Task: estimate the PBEsol result for PdPtFe6 in C2/m, #12 (ordered, space group C2/m) (remark: doubtful: the cells may differ in a second way, such as a distortion that only some of them made, so their differences needn't come from the stated change).
Answer: relative energy vs. P4/mmm ordering -0.530 meV atom⁻¹

Task: estimate the PBEsol result for Sc2PtPdGa2 in P-6m2.
Answer: calculated bandgap energy 0.00 eV

Q: What does r²SCAN give for BaBiPO6 in P312?
A: The CBM effective mass is 0.51 m₀.

Task: estimate the HSE06 result for cubic CaSiO3 perovskite in Pm-3m, #221 (uniaxial [001] strain of -3%).
Answer: CBM effective mass 0.38 m₀

Q: What does MACE-MPA-0 (machine-learned potential) give for Al2HgCu2S5 in Cc, #9?
A: The transverse wave speed cT in a polycrystalline solid is 2.198 km s⁻¹ and the Debye characteristic temperature from elastic data is 267.2 K.

Task: estimate the r²SCAN result for Zn3Mg3Se5Te in C2/m.
Answer: mean distance between the magnesium site and the 6 closest atoms 2.757 Å

Task: estimate the PBEsol result for In3ScC3 in P63/mmc, #194.
Answer: atomic volume 15.2 Å³ per atom

Q: What does DD-PBE0 give for KH3NBr in P21, #4?
A: The calculated smallest valence-to-conduction band gap at the same k-point is 7.750 eV.

Q: What does PBEsol give for Pd2Nb in Immm, #71 (under an applied pressure of 12 GPa)?
A: The atomic volume is 14.5 Å³ per atom.

Q: What does PBEsol give for CuCo in P-3m1, #164 (under an applied pressure of 10 GPa)?
A: The atomic volume is 10.4 Å³ per atom.

Q: What does HSE06+D3(BJ) give for CSe2 in Pbcn, #60 (under an applied pressure of 6 GPa)?
A: The calculated bandgap energy is 1.46 eV.

Task: estimate the r²SCAN result for Al6CoFeCr4 in Amm2, #38 (same cell size and shape as FeRu4CoAl6) (remark: doubtful).
Answer: magnetization M 1.00 Bohr magnetons per atom

Task: estimate the PBEsol result for Fe2P2O7 in P21/c, #14.
Answer: ΔHf -1.78 eV per atom

Task: estimate the HSE06+D3(BJ) result for HfNbSnS6 in Cm.
Answer: calculated bandgap energy 0.00 eV

Task: estimate the HISS result for Rh4V4As3P in Pm, #6 (same cell size and shape as Nb4Rh4As3P).
Answer: magnetization M 0.90 Bohr magnetons per atom

Task: estimate the PBEsol result for L12 AlNi3.
Answer: magnetization M 0.17 Bohr magnetons per atom
In experiments on AlNi3 (Pm-3m), the saturation moment per atom is 0.0575 μB (L12).

Q: What does r²SCAN+D3(BJ) give for C18H12N2S2 in P-1, #2?
A: The atomic volume is 10.4 Å³ per atom.

Task: estimate the r²SCAN+rVV10 result for GaCdCo2Ir2Ti2 in P-4m2, #115 (remark: doubtful: the run may have ended in a false, metastable or unconverged electronic or spin state).
Answer: density of states N(E) averaged over approximately EF ± 0.2 eV 0.391 states/eV per atom

Task: estimate the r²SCAN result for Bi2YS4Cl in C2/m (on the lattice of Bi2InS4Cl).
Answer: transverse wave speed cT in a polycrystalline solid 1.734 km s⁻¹ and Debye characteristic temperature from elastic data 198.6 K

Q: What does LDA give for Hf3B2N in P-3m1, #164 (uniaxial [0001] strain of +2.4%)?
A: The density of states N(E) averaged over approximately EF ± 0.2 eV is 0.322 states/eV per atom.

Q: What does PET-OMat-S (machine-learned potential) give for InZn2Y2 in P4/mbm, #127?
A: The lowest optical-branch frequency at the BZ center (negative for an imaginary mode) is 58.92 cm^-1.

Q: What does HSE06 give for Al5AgIrY in C2/m, #12?
A: The density of states N(E) averaged over approximately EF ± 0.4 eV is 0.278 states/eV per atom.

Q: What does PBEsol give for Pt4Pd4Mg in I4/mmm, #139?
A: The atomic volume is 14.8 Å³ per atom.

Task: estimate the MACE-MPA-0 (machine-learned potential) result for La2ZnPtO6 in P21/c.
Answer: atomic volume 13.1 Å³ per atom

Task: estimate the MACE-MPA-0 (machine-learned potential) result for In3Cd2ZnTi in C2/m, #12.
Answer: lowest optical-branch frequency at the BZ center (negative for an imaginary mode) 11.41 cm^-1

Task: estimate the SevenNet-0 (machine-learned potential) result for V2TaIr9 in P4/mmm.
Answer: lowest optical-branch frequency at the BZ center (negative for an imaginary mode) 54.07 cm^-1

Q: What does PBEsol give for wadsleyite (Mg2SiO4) in Imma, #74 (+3.6% equibiaxial strain in (001))?
A: The CBM effective mass is 0.37 m₀.

Task: estimate the rev-vdW-DF2 result for SnPdSe4 in C2/m, #12 (relaxed from P-1).
Answer: atomic volume 24.1 Å³ per atom

Q: What does HSE06 give for a two-dimensional (2D) nanosheet of MgCl2 (-0.5% equibiaxial in-plane strain)?
A: The calculated smallest valence-to-conduction band gap at the same k-point is 7.515 eV, the direction-averaged hole mass mh (harmonic mean) is 0.932 m₀, the energy difference ΔE with respect to the unstrained lattice is 0.356 meV atom⁻¹ and the mean normal membrane stress (tension positive) is -0.284 N/m.

Q: What does HISS give for AlAuNb in P63/mmc, #194?
A: The density of states N(E) averaged over approximately EF ± 0.2 eV is 0.392 states/eV per atom.

Q: What does PBEsol+SOC give for K3CeAs2S8 in P21/c (on the lattice of K3CeP2S8)?
A: The maximum local spin moment is 0.744 Bohr magnetons and the largest magnitude of the atomic orbital moment μL is 0.701 Bohr magnetons.

Q: What does PBEsol+DMFT give for InFe2Si in P4/mmm, #123?
A: The largest local d moment surviving at long times in the paramagnet is 0.549 Bohr magnetons, the largest instantaneous d-shell magnetic moment is 1.745 Bohr magnetons and the effective mass enhancement is 1.703.